First-principles data

AsGeSbZn (Cc, #9) by DFT-PBEsol => lowest optical phonon at the zone centre (negative if imaginary) 54.85 cm⁻¹
N2SSnY4 (P-6m2, #187) by hybrid DFT (HSE06) => density of states within about 0.2 eV of the Fermi level 0.265 states/eV per atom
BiSb2ScSe2Te4 (Pm, #6), +1.5% biaxial strain in the (010) plane by rVV10 (remark: without LO-TO splitting) => highest zone-center phonon frequency 210 cm⁻¹
BaCa2F6 (Immm, #71) by PET-MAD-S 1.6 (machine-learned potential) => lowest optical phonon at the zone centre (negative if imaginary) 110.3 cm⁻¹
GeBiF5 (C2/c) by DFT-PBEsol => lowest optical phonon at the zone centre (negative if imaginary) -114.9 cm⁻¹, mean electronic relative permittivity 3.059, long-wavelength refractive index (mean over directions) 1.749
Cs2LiRhCl6 (P-3m1) by vdW-DF3-opt2 (remark: doubtful) => hole mass (harmonic mean over directions) 2.965 m_e
Al3Mg2Rh (R-3m, #166) by DFT-PBEsol => resistivity times mean free path, ρλ (in the basal plane) 14.28 10⁻¹⁶ Ω m², resistivity times mean free path, ρλ (along c) 15.21 10⁻¹⁶ Ω m², Poisson's ratio (Hill average) 0.239, longitudinal speed of sound in a polycrystal 6.806 km/s, transverse speed of sound in a polycrystal 3.983 km/s, elastic Debye temperature 515.4 K
YMoO3 (Pnma), +1.2% uniaxial strain along [001] by r²SCAN+D3(BJ)-ATM (remark: not the ground state) => net magnetic moment 0.60 μB per atom
AgAlMg2Se4 (I-42m, #121), +2.4% biaxial strain in the (001) plane by DFT (r2SCAN) => energy relative to the unstrained cell 4.196 meV/atom, mean in-plane stress, positive in tension 1.072 GPa
InSiTe4TlZn (I222, #23) by SevenNet-0 (machine-learned potential) => volume 31.7 Å³ per atom
Br4I2Rb2Te (C2/m, #12) by DFT (r2SCAN) => volume 39.3 Å³ per atom
LiO2Sc (R-3m, #166) by DFT-PBEsol (remark: doubtful) => hole mass (harmonic mean over directions) 1.120 m_e